Simulation summary

CaPd3 [Pm-3m], interstitial B / BEEF-vdW / B binding energy (one added atom): 1.83 eV / volume change on inserting one B atom: 5.2 Å³ / B-induced change in net cell magnetic moment (one atom added): 0.00 Bohr magnetons
α-MgPd3 [I4/mmm], interstitial B / r2SCAN / B binding energy (one added atom): 1.67 eV / volume change on inserting one B atom: 9.3 Å³ / B-induced change in net cell magnetic moment (one atom added): 0.00 Bohr magnetons